PBE run on SrAl6ZrO12 (C2, monoclinic) finished: hole effective mass m_h* harmonically averaged over directions = 2.737 m₀
PBE run on LuGaO3 (P63/mmc, hexagonal), keeping the LuAlO3 lattice finished: hole effective mass m_h* harmonically averaged over directions = 1.178 m₀
SCAN run on BeS2 (Cccm, orthorhombic), (001)-plane biaxial strain: +4.5%, cell clamped out of plane finished: hole effective mass m_h* harmonically averaged over directions = 0.301 m₀, E_strained − E_unstrained = 32.74 meV atom⁻¹, average in-plane stress (tensile positive) = 5.068 GPa
r²SCAN run on ordered In0.2Al0.8Sb (R3m, rhombohedral), 3 GPa finished: hole effective mass m_h* harmonically averaged over directions = 0.220 m₀
r2SCAN+rVV10 run on PbSe2O5 (P21/c, monoclinic), -1% [010] uniaxial strain finished: hole effective mass m_h* harmonically averaged over directions = 1.520 m₀
SCAN run on MgSn5O6 (Cm, monoclinic) finished: hole effective mass m_h* harmonically averaged over directions = 0.793 m₀
PBE run on ScIn2AlN4 (P4mm, tetragonal), +1.6% [110] uniaxial strain finished: hole effective mass m_h* harmonically averaged over directions = 0.697 m₀, E_strained − E_unstrained = 1.792 meV atom⁻¹, uniaxial stress (tension positive) = 3.107 GPa
LDA run on PbGe4Se3Te2 (R3m, rhombohedral), biaxially strained by +2.4% in the (0001) plane (remark: doubtful: the gap is so narrow that the bands may be inverted) finished: hole effective mass m_h* harmonically averaged over directions = 0.128 m₀